Calculated properties

Ni2Cu7 (space group P-31m), neutral Cu vacancy (next to 10 Cu and 2 Ni), 27-atom cell by r2SCAN → average nearest-neighbor outward relaxation at the defect site -0.023 Å, maximum change in position of a host atom 0.039 Å
CsBeF3 (space group P212121), (001) surface, 12.9 Å film by HSE06 → calculated minimum vertical band gap 8.292 eV
Al4NiLaGe2 (space group R-3m) by PET-OMat-S (machine-learned potential) → isotropic shear modulus μ (Hill approximation) 43.73 GPa, Young's modulus E in the Hill approximation 110.5 GPa, elastic constant C11 139.5 GPa, elastic constant C12 44.41 GPa, elastic constant C13 51.26 GPa, elastic constant C33 128.7 GPa
Sn6Sb2TeSe3 (space group P-1), neutral vacancy on the tin sublattice (next to 3 Sb and 3 Se), 36-site supercell, all Δμ = 0 relative to the elemental phases by HSE06 (remark: doubtful: it includes the strain energy of another functional's geometry) → formation energy 0.5 eV
Ag3CoTi4 (space group P4/mmm) by PBEsol (remark: doubtful: it relaxed to a cell whose proportions differ from the given one's by over 8%) → density of states within about 0.4 eV of the Fermi energy 1.223 states/eV per atom, degree of spin polarisation around EF 2.09 %, largest on-site spin moment 0.247 μB
GeHfO3 (space group R3m) by PBEsol → harmonic average of the effective mass of holes over crystal directions 1.388 m0, isotropic shear modulus μ (Hill approximation) 46.24 GPa, Young's modulus E in the Hill approximation 123.5 GPa, elastic constant C11 246.2 GPa, elastic constant C12 139.9 GPa
Mg2FeRh4Ge (space group P4/mmm), neutral Ge-on-Fe antisite, 32-atom cell by r2SCAN → density of states within about 0.4 eV of the Fermi energy 0.243 states/eV per atom, degree of spin polarisation around EF -12.41 %, cell spin magnetic moment 14.15 μB, largest on-site spin moment 3.582 μB
KCs3H4S2Se2 (space group P1) by HSE06 → threshold energy for strong absorption (10 per micrometer) 4.707 eV, 589 nm reflectivity 7.410 %, optical constant n at 589 nm 1.748, extinction coefficient k at 589 nm 0.000, optical constant n at 193 nm 1.875, extinction coefficient k at 193 nm 0.487